Relaxed structures from a DFT study of Sb on As's site at the perfect screw dislocation in GaAs (F-43m)

They can include metastable forms and reference structures, such as a clean host or a free molecule. Learned potentials proposed many of the starting structures, and made any amorphous part.

The defect in the dipole's cell (As287Ga288Sb, charge +2), relaxed in r2SCAN:
576
Lattice="21.2493 -19.6576 2.0034 20.655 19.6576 -2.0062 0 0 16.0337" pbc="T T T"
Ga 30.106 10.241 -0.981
As 27.775 9.474 -0.758
Ga 13.838 6.881 -0.673
As 13.843 9.336 -0.743
As 25.455 6.204 -0.566
Ga 16.154 10.176 -0.595
Ga 23.118 10.268 -0.57
As 16.153 12.633 -0.56
Ga 25.429 13.561 -0.597
As 18.506 6.125 -0.503
Ga 20.812 6.972 -0.488
As 20.807 9.425 -0.53
As 23.114 12.722 -0.509
Ga 18.463 13.476 -0.474
Ga 18.531 3.674 -0.358
As 18.44 15.93 -0.327
Ga 20.742 16.786 -0.299
Ga 40.739 0.405 0.024
As 20.668 19.234 -0.034
Ga 5.795 0.48 0.11
As 25.707 -3.652 0.409
Ga 14.123 -2.956 0.383
As 5.691 2.918 0.385
Ga 36.025 3.645 0.411
Ga 28.039 -2.861 0.509
As 33.703 2.794 0.568
Ga 8.007 3.687 0.623
As 11.855 -3.883 0.692
As 8.011 6.153 0.739
Ga 11.813 -6.296 0.768
As 30.401 -6.962 0.855
Ga 31.294 6.958 0.887
As 10.336 9.388 0.992
As 31.291 9.412 0.97
As 9.461 -6.966 1.114
Ga 10.33 6.926 1.07
Ga 32.714 -6.177 1.212
As 28.944 6.249 1.214
Ga 12.667 10.155 1.215
As 32.689 -3.684 1.306
As 12.727 2.779 1.333
Ga 28.862 3.827 1.288
Ga 26.609 10.29 1.287
As 15.017 6.085 1.376
As 17.323 9.378 1.425
As 24.291 9.463 1.419
As 26.615 12.746 1.359
Ga 14.983 13.445 1.43
Ga 7.044 -2.768 1.524
Ga 15.028 3.629 1.523
As 21.98 6.163 1.526
Ga 17.327 6.922 1.477
Ga 24.285 7.012 1.45
Ga 19.633 10.219 1.475
As 19.625 12.673 1.524
Ga 21.934 13.517 1.519
As 4.742 -3.639 1.581
Ga 35.026 -2.928 1.581
As 26.599 2.951 1.585
As 10.714 -0.572 1.66
As 19.701 2.852 1.683
Ga 21.994 3.712 1.667
As 21.902 15.968 1.676
As 34.89 -0.477 1.93
Ga 12.947 0.365 1.92
Ga 26.586 0.528 1.949
As 17.498 -0.455 2.027
As 24.351 -0.394 2.011
Ga 2.291 0.439 2
Ga 19.785 0.406 1.975
Ga 37.23 0.38 2.013
As 6.963 -0.335 2.092
As 20.015 -16.804 2.286
Ga 22.32 -15.952 2.304
As 22.2 -3.688 2.301
Ga 17.569 -2.905 2.279
Ga 24.501 -2.842 2.349
As 22.288 -13.499 2.443
As 19.925 -6.984 2.446
As 15.27 -3.754 2.404
As 37.178 2.822 2.374
Ga 4.54 3.727 2.406
Ga 17.645 -12.728 2.483
Ga 24.6 -12.667 2.519
As 17.627 -10.275 2.539
Ga 19.942 -9.439 2.493
Ga 15.281 -6.206 2.537
Ga 22.234 -6.145 2.455
As 15.325 -13.56 2.576
As 24.593 -10.208 2.553
As 26.906 -6.914 2.622
Ga 10.613 -2.916 2.611
Ga 26.907 -9.375 2.689
As 29.248 -3.641 2.661
As 9.178 3.007 2.724
Ga 32.533 3.644 2.715
Ga 12.969 -9.475 2.75
As 12.969 -7.028 2.769
Ga 29.239 -6.132 2.807
As 32.477 6.102 2.819
Ga 30.111 10.25 3.03
Ga 9.08 0.603 3.068
As 11.524 6.099 3.141
As 33.924 -7.049 3.204
Ga 8.289 -6.098 3.183
As 30.147 3.007 3.199
Ga 11.525 3.632 3.234
Ga 13.841 6.905 3.338
Ga 27.765 7.024 3.265
As 13.835 9.366 3.268
As 27.78 9.472 3.261
As 8.316 -3.63 3.359
Ga 31.541 -2.962 3.379
Ga 16.151 10.185 3.411
Ga 23.113 10.26 3.44
As 16.147 12.643 3.445
Ga 25.424 13.553 3.404
As 18.498 6.113 3.505
As 25.452 6.207 3.452
Ga 20.804 6.963 3.522
As 20.803 9.417 3.478
As 23.111 12.713 3.497
Ga 18.458 13.483 3.534
As 36.219 -3.752 3.565
Ga 3.548 -2.833 3.643
As 16.214 2.806 3.587
Ga 25.439 3.764 3.601
Ga 38.526 -2.904 3.693
As 23.157 2.893 3.695
Ga 18.52 3.659 3.652
As 18.432 15.939 3.68
Ga 20.734 16.792 3.712
As 38.467 -0.452 3.947
Ga 29.834 0.745 3.865
As 3.394 -0.395 3.985
As 20.944 -0.426 4.004
As 27.752 -0.394 3.998
Ga 16.261 0.369 3.971
Ga 23.208 0.447 3.98
Ga 40.762 0.406 3.997
As 20.652 19.241 3.985
As 13.936 -0.486 4.071
Ga 5.661 0.437 4.072
Ga 33.917 0.411 4.079
As 23.486 -16.772 4.284
Ga 18.841 -15.993 4.32
As 18.734 -3.729 4.298
Ga 21.029 -2.875 4.274
Ga 18.76 -6.182 4.444
As 25.675 -3.656 4.424
Ga 14.078 -2.929 4.39
As 5.714 2.903 4.394
Ga 36.012 3.649 4.443
As 18.807 -13.539 4.468
As 25.764 -13.478 4.53
Ga 21.121 -12.698 4.456
As 21.106 -10.242 4.499
Ga 23.42 -9.408 4.541
As 16.452 -7.022 4.527
As 23.405 -6.949 4.486
Ga 27.99 -2.859 4.544
As 31.71 -0.61 4.49
Ga 14.157 -12.758 4.63
Ga 16.461 -9.475 4.56
Ga 25.718 -6.122 4.584
As 33.696 2.808 4.638
Ga 28.078 -12.665 4.704
As 14.145 -10.31 4.704
As 28.076 -10.211 4.715
As 11.745 -3.665 4.677
Ga 8.001 3.826 4.683
Ga 11.76 -6.147 4.769
As 7.99 6.247 4.762
Ga 30.403 -9.445 4.946
As 30.413 -6.985 4.869
Ga 31.289 6.943 4.895
As 10.34 9.4 5.002
As 31.287 9.399 4.974
As 9.451 -6.947 5.13
Ga 10.335 6.941 5.076
Ga 32.766 -6.32 5.2
As 28.958 6.177 5.221
As 32.813 -3.894 5.289
Ga 12.668 10.163 5.251
Ga 26.596 10.296 5.292
As 12.72 2.729 5.371
Ga 28.915 3.729 5.356
As 15.011 6.066 5.381
As 17.32 9.375 5.429
As 24.284 9.46 5.43
As 26.598 12.744 5.37
Ga 14.988 13.437 5.449
Ga 7.063 -2.811 5.498
Ga 15.025 3.602 5.539
As 21.975 6.162 5.536
Ga 17.321 6.916 5.485
Ga 24.278 7.009 5.466
Ga 19.632 10.219 5.481
As 19.628 12.676 5.527
Ga 21.94 13.523 5.524
As 4.747 -3.654 5.581
Ga 35.088 -2.955 5.59
As 26.612 2.921 5.6
Ga 9.044 0.55 5.673
As 19.697 2.851 5.692
Ga 21.991 3.712 5.68
As 21.913 15.977 5.677
As 35.152 -0.502 5.937
As 17.493 -0.463 5.977
As 6.836 -0.392 6.023
As 24.353 -0.397 6.022
Ga 2.291 0.44 6.043
Ga 19.77 0.404 5.957
Ga 37.4 0.385 6.014
Ga 26.611 0.488 5.973
Ga 12.851 0.324 6.135
As 20.014 -16.806 6.289
Ga 22.318 -15.96 6.306
As 22.192 -3.692 6.318
Ga 17.558 -2.91 6.274
As 22.29 -13.506 6.449
As 15.261 -3.763 6.385
Ga 24.487 -2.841 6.371
As 37.206 2.816 6.379
Ga 4.537 3.725 6.388
Ga 17.641 -12.728 6.497
Ga 24.602 -12.67 6.529
Ga 19.939 -9.44 6.505
As 19.922 -6.985 6.46
Ga 15.277 -6.215 6.533
Ga 22.231 -6.148 6.468
As 15.323 -13.559 6.602
As 17.625 -10.275 6.553
As 24.588 -10.216 6.56
As 26.895 -6.945 6.625
As 29.229 -3.69 6.644
Ga 12.963 -9.481 6.725
Ga 26.906 -9.405 6.692
As 12.959 -7.029 6.715
As 9.172 2.862 6.656
Ga 29.218 -6.155 6.806
Ga 10.611 -3.018 6.824
Ga 32.434 3.654 6.774
As 32.463 6.112 6.84
As 31.687 -0.646 7.024
Ga 30.104 10.238 7.035
As 10.698 -0.594 7.084
As 11.508 6.092 7.144
Ga 8.267 -6.106 7.203
Ga 31.576 -3.079 7.197
Ga 11.48 3.631 7.209
Ga 27.758 7.026 7.244
As 33.923 -7.041 7.263
As 30.121 2.862 7.296
Ga 13.839 6.877 7.342
As 13.845 9.331 7.271
As 27.773 9.47 7.25
As 8.273 -3.652 7.399
Ga 16.154 10.174 7.421
Ga 23.114 10.272 7.448
Ga 25.426 13.567 7.416
As 18.503 6.126 7.515
As 25.454 6.191 7.455
Ga 20.808 6.973 7.531
As 20.804 9.426 7.487
As 16.155 12.631 7.457
As 23.111 12.725 7.508
Ga 18.464 13.475 7.543
As 36.229 -3.765 7.598
Ga 3.563 -2.823 7.644
As 16.236 2.813 7.605
Ga 25.457 3.743 7.617
Ga 38.53 -2.909 7.714
As 23.16 2.891 7.702
Ga 18.528 3.674 7.662
As 18.444 15.929 7.69
Ga 20.745 16.786 7.718
Ga 33.852 0.336 7.877
As 38.481 -0.461 8.001
As 3.492 -0.381 7.999
As 20.908 -0.422 8.011
As 27.763 -0.404 7.988
Ga 16.424 0.379 7.976
Ga 23.187 0.444 7.982
Ga 40.759 0.406 8.03
As 20.674 19.234 7.98
As 14.186 -0.508 8.059
Ga 5.796 0.48 8.126
As 23.48 -16.768 8.295
Ga 18.853 -15.984 8.33
As 18.715 -3.724 8.306
Ga 21.012 -2.871 8.281
Ga 29.966 0.56 8.303
As 25.684 -3.67 8.425
Ga 14.123 -2.957 8.4
As 5.692 2.919 8.401
Ga 35.995 3.619 8.435
As 18.814 -13.535 8.475
As 25.767 -13.478 8.542
Ga 21.126 -12.697 8.461
As 21.108 -10.244 8.507
Ga 23.421 -9.41 8.55
As 16.438 -7.015 8.538
As 23.405 -6.955 8.494
Ga 18.749 -6.178 8.452
Ga 27.99 -2.828 8.517
Ga 14.139 -12.74 8.645
Ga 16.45 -9.47 8.57
Ga 25.718 -6.128 8.587
As 33.681 2.741 8.604
Ga 8.007 3.687 8.639
Ga 28.074 -12.645 8.749
As 14.126 -10.281 8.714
As 28.077 -10.195 8.741
As 11.854 -3.884 8.708
Ga 11.812 -6.298 8.785
As 8.011 6.152 8.755
As 30.408 -6.97 8.874
Ga 31.284 6.971 8.905
Ga 30.41 -9.436 8.959
As 10.337 9.385 9.009
As 31.292 9.422 8.988
As 9.46 -6.968 9.129
Ga 10.33 6.924 9.087
Ga 32.727 -6.201 9.218
As 28.94 6.258 9.214
Ga 12.67 10.145 9.232
As 32.735 -3.724 9.305
Ga 28.941 3.836 9.283
Ga 26.605 10.299 9.292
As 12.726 2.779 9.351
As 15.015 6.087 9.395
As 17.321 9.379 9.444
As 24.289 9.466 9.433
As 26.613 12.753 9.37
Ga 14.985 13.439 9.449
Ga 7.042 -2.767 9.541
Ga 15.026 3.63 9.541
As 21.979 6.164 9.542
Ga 17.326 6.923 9.495
Ga 24.284 7.014 9.463
Ga 19.631 10.221 9.493
As 19.623 12.675 9.543
Ga 21.932 13.519 9.538
As 4.739 -3.635 9.597
Ga 35.058 -2.941 9.595
As 26.658 2.91 9.595
As 10.714 -0.571 9.676
As 19.699 2.853 9.702
Ga 21.993 3.712 9.685
As 21.9 15.97 9.696
As 34.967 -0.49 9.898
Ga 12.947 0.365 9.938
Ga 26.606 0.445 9.943
As 24.341 -0.397 10.019
Ga 2.296 0.439 10.016
Ga 19.777 0.408 10.003
Ga 37.279 0.38 10.004
As 17.493 -0.455 10.05
As 6.961 -0.334 10.11
As 20.02 -16.804 10.3
Ga 22.323 -15.951 10.32
As 22.19 -3.695 10.316
Ga 17.567 -2.905 10.299
As 15.269 -3.753 10.423
Ga 24.485 -2.84 10.36
As 37.189 2.818 10.384
Ga 4.541 3.727 10.423
As 22.289 -13.499 10.459
Ga 17.636 -12.738 10.501
Ga 24.601 -12.667 10.536
Ga 19.936 -9.445 10.509
As 19.92 -6.989 10.462
Ga 22.228 -6.149 10.471
As 15.317 -13.578 10.597
As 17.622 -10.283 10.556
As 24.593 -10.209 10.569
As 26.907 -6.918 10.633
Ga 15.281 -6.204 10.555
As 29.264 -3.645 10.638
Ga 10.614 -2.914 10.627
Ga 26.906 -9.376 10.705
As 9.177 3.007 10.742
Ga 32.485 3.664 10.728
Ga 12.969 -9.47 10.768
As 12.97 -7.024 10.786
Ga 29.235 -6.121 10.814
As 32.484 6.121 10.832
Ga 30.027 0.627 10.864
Ga 30.111 10.263 11.042
Ga 9.079 0.603 11.086
As 33.93 -7.064 11.218
Ga 8.289 -6.095 11.197
As 30.136 3.027 11.236
As 11.523 6.1 11.159
Ga 27.757 7.056 11.249
Ga 31.58 -2.975 11.328
Ga 11.524 3.633 11.252
As 13.833 9.368 11.291
As 27.776 9.496 11.266
As 8.316 -3.628 11.375
Ga 13.84 6.907 11.358
Ga 16.15 10.186 11.432
Ga 25.425 13.552 11.42
As 18.498 6.115 11.523
As 25.457 6.205 11.456
Ga 20.805 6.965 11.537
As 20.803 9.418 11.495
Ga 23.114 10.262 11.455
As 16.144 12.644 11.468
As 23.111 12.714 11.514
As 36.226 -3.76 11.59
As 16.213 2.809 11.605
Ga 25.462 3.755 11.563
Ga 18.455 13.484 11.555
Ga 38.531 -2.908 11.712
Ga 3.546 -2.832 11.663
As 23.171 2.897 11.704
Ga 18.518 3.661 11.669
As 18.426 15.94 11.705
Ga 20.73 16.793 11.734
As 27.94 -0.328 11.927
As 38.481 -0.455 11.957
As 3.39 -0.395 12.006
As 20.955 -0.422 12.026
Ga 16.259 0.372 11.993
Ga 33.985 0.379 12.015
Ga 40.771 0.405 12.014
Ga 23.223 0.451 11.987
As 20.643 19.241 12.012
As 31.755 -0.593 12.091
As 13.935 -0.484 12.09
Ga 5.658 0.437 12.091
As 23.487 -16.772 12.3
Ga 18.846 -15.991 12.334
As 18.738 -3.726 12.317
Ga 21.035 -2.872 12.291
As 25.692 -3.646 12.42
Ga 14.08 -2.926 12.408
As 5.713 2.904 12.412
As 18.81 -13.537 12.483
As 25.764 -13.478 12.547
Ga 21.123 -12.696 12.471
As 21.107 -10.24 12.515
As 16.456 -7.018 12.544
As 23.409 -6.944 12.499
Ga 18.764 -6.179 12.461
Ga 27.99 -2.778 12.469
Ga 36.022 3.649 12.451
Ga 14.158 -12.749 12.644
Ga 16.464 -9.47 12.576
Ga 23.422 -9.404 12.555
Ga 25.723 -6.111 12.591
As 33.713 2.789 12.604
Ga 28.078 -12.666 12.721
As 14.151 -10.302 12.72
As 28.075 -10.213 12.731
As 11.746 -3.66 12.694
Ga 8 3.826 12.7
Ga 11.761 -6.141 12.785
As 7.989 6.248 12.779
As 30.409 -6.984 12.879
Ga 31.293 6.97 12.893
Ga 30.401 -9.442 12.96
As 10.338 9.404 13.019
As 31.293 9.421 12.988
As 9.452 -6.937 13.146
Ga 10.334 6.944 13.093
Ga 32.767 -6.33 13.207
Ga 28.9 3.828 13.248
As 28.947 6.255 13.212
As 32.809 -3.912 13.275
Ga 12.664 10.172 13.274
Ga 26.599 10.295 13.309
As 12.72 2.73 13.389
As 15.011 6.068 13.4
As 17.321 9.375 13.448
As 24.287 9.46 13.443
As 26.6 12.744 13.388
Ga 7.063 -2.811 13.515
As 21.979 6.164 13.549
Ga 17.322 6.917 13.503
Ga 24.284 7.009 13.468
Ga 19.633 10.22 13.498
As 19.629 12.676 13.546
Ga 14.978 13.441 13.471
Ga 21.941 13.522 13.542
As 4.748 -3.655 13.598
Ga 35.076 -2.96 13.608
As 26.63 2.955 13.588
Ga 15.025 3.605 13.557
Ga 9.043 0.551 13.69
As 19.701 2.853 13.705
Ga 21.995 3.713 13.682
As 21.913 15.976 13.696
As 35.163 -0.496 13.94
Ga 26.688 0.513 13.854
As 17.501 -0.46 13.995
As 6.835 -0.392 14.04
As 24.419 -0.383 14.014
Ga 19.779 0.406 13.974
Ga 37.413 0.381 14.024
Ga 2.284 0.438 14.066
Ga 12.849 0.325 14.153
As 20.018 -16.807 14.304
Ga 22.32 -15.96 14.323
As 22.214 -3.68 14.332
Ga 17.563 -2.906 14.292
As 15.265 -3.758 14.403
Ga 24.517 -2.831 14.371
As 37.214 2.817 14.389
Ga 4.536 3.725 14.406
As 22.29 -13.506 14.465
Ga 17.646 -12.724 14.512
Ga 24.6 -12.672 14.545
Ga 19.945 -9.434 14.521
As 19.932 -6.978 14.476
Ga 15.282 -6.209 14.549
Ga 22.242 -6.138 14.482
As 15.329 -13.556 14.613
As 17.63 -10.27 14.569
As 24.584 -10.218 14.576
As 26.883 -6.953 14.636
As 29.191 -3.709 14.617
Ga 12.968 -9.468 14.738
Ga 26.9 -9.411 14.707
As 12.963 -7.018 14.731
As 9.172 2.863 14.673
Ga 32.522 3.677 14.713
Ga 29.199 -6.167 14.813
Ga 10.611 -3.016 14.841
Sb 31.678 -0.605 14.764
As 32.47 6.13 14.837
As 10.697 -0.593 15.102
Ga 8.268 -6.105 15.221
Ga 31.526 -3.175 15.18
Ga 11.479 3.632 15.226
As 11.508 6.095 15.16
As 33.912 -7.03 15.287
As 30.105 3.114 15.252
Ga 27.762 7.033 15.265
As 8.273 -3.651 15.416
Ga 29.651 0.799 15.405
As 36.211 -3.758 15.624
As 16.238 2.814 15.62
Ga 25.442 3.759 15.588
Ga 38.515 -2.905 15.737
Ga 3.564 -2.825 15.663
As 23.159 2.894 15.71
Ga 33.906 0.414 15.902
As 38.452 -0.458 16.038
As 3.491 -0.383 16.018
As 20.938 -0.417 16.021
Ga 16.425 0.379 15.991
Ga 23.228 0.449 15.979
As 14.187 -0.507 16.075
As 27.727 -0.402 16.052
As 23.479 -16.769 16.313
Ga 18.859 -15.981 16.344
As 18.727 -3.718 16.321
Ga 21.027 -2.866 16.295
As 18.818 -13.531 16.49
Ga 21.129 -12.693 16.478
As 21.113 -10.238 16.524
As 23.413 -6.945 16.512
Ga 18.756 -6.173 16.468
As 25.766 -13.478 16.559
Ga 16.457 -9.463 16.586
Ga 23.426 -9.404 16.567
As 16.444 -7.009 16.553
Ga 25.728 -6.119 16.603
Ga 14.151 -12.727 16.652
As 14.131 -10.271 16.727
Ga 28.073 -12.644 16.766
As 28.075 -10.193 16.757
Ga 30.408 -9.432 16.976
